B3LYP-D4/C-PCM with no outer waters gives the dication [Co(H2O)6]²⁺ in water (quartet state, octahedral geometry) a shortest Co–O_w bond distance of 2.112 angstrom and a max. cobalt–water bond length r(Co–O_w) of 2.126 angstrom.